SiO₂ (space group Pna2₁), (010)-oriented surface, 7.1 Å slab by r2SCAN → valence band maximum below the vacuum level 8.2 eV [lab value: SiO2 (amorphous): ionisation energy = 9.4 eV]
Al₃PAs₂ (space group P3m1), S_P, on 1 of 4 sublattice sites by LDA (remark: doubtful) → net magnetic moment of the simulation cell (spin only) 0.169 μ_B, largest local spin magnetic moment μ_spin 0.032 μ_B
tetragonal WSi2 (space group I4/mmm), (001) surface, 3.9 Å film by revPBE → D(E) averaged from about 0.2 eV below to about 0.2 eV above EF 1.088 states/eV per atom
ZnSn₂O₃ (space group C2/m), (100)-oriented surface, 13.3 Å slab by PBEsol → theoretical Eg 1.7 eV